DFT results

- a single Al adatom on Ni(111) under 1.5% of biaxial tension: transition-state theory on r²SCAN+rVV10 with RPBE's prefactor (remark: not checked against measurements) surface-diffusion hop rate per path, lowest-barrier direction, 25 °C 9.1e+10 s⁻¹
- single chromium atom on the (111) face of aluminum: transition-state theory on RPBE with r²SCAN+rVV10's prefactor (remark: the same calculation in r2SCAN+rVV10 missed its lab check on barriers; only a scale, as the barrier is under 3 kT) surface-diffusion hop rate per path, lowest-barrier direction, 25 °C 1.2e+12 s⁻¹, surface-diffusion hop rate per path, lowest-barrier direction, 100 °C 1.3e+12 s⁻¹, surface-diffusion hop rate per path, lowest-barrier direction, 250 °C 1.5e+12 s⁻¹, surface-diffusion hop rate per path, lowest-barrier direction, 400 °C 1.7e+12 s⁻¹
- single iridium atom on the (111) face of platinum: transition-state theory on RPBE with r²SCAN+rVV10's prefactor (remark: the same calculation in r2SCAN+rVV10 missed its lab check on barriers) surface-diffusion hop rate per path, lowest-barrier direction, 25 °C 2.4e+06 s⁻¹, surface-diffusion hop rate per path, lowest-barrier direction, 100 °C 4e+07 s⁻¹, surface-diffusion hop rate per path, lowest-barrier direction, 250 °C 1e+09 s⁻¹, surface-diffusion hop rate per path, lowest-barrier direction, 400 °C 6e+09 s⁻¹
- single niobium atom on the (0001) face of osmium: transition-state theory on RPBE with r²SCAN+rVV10's prefactor (remark: the same calculation in r2SCAN+rVV10 missed its lab check on barriers) surface-diffusion hop rate per path, lowest-barrier direction, 25 °C 10000 s⁻¹, surface-diffusion hop rate per path, lowest-barrier direction, 100 °C 510000 s⁻¹, surface-diffusion hop rate per path, lowest-barrier direction, 250 °C 4.4e+07 s⁻¹, surface-diffusion hop rate per path, lowest-barrier direction, 400 °C 5.2e+08 s⁻¹
- single Mo adatom on the Cu_0.75Mn_0.25 top layer of Cu(111): transition-state theory on r²SCAN+rVV10 with PBEsol's prefactor (remark: not checked against measurements; the search for paths was incomplete; functionals disagree on its spin; the added element's arrangement is assumed; only a scale, as the barrier is under 3 kT) surface-diffusion hop rate per path, lowest-barrier direction, 25 °C 9.6e+11 s⁻¹, surface-diffusion hop rate per path, lowest-barrier direction, 100 °C 1.3e+12 s⁻¹, surface-diffusion hop rate per path, lowest-barrier direction, 250 °C 1.7e+12 s⁻¹, surface-diffusion hop rate per path, lowest-barrier direction, 400 °C 2.1e+12 s⁻¹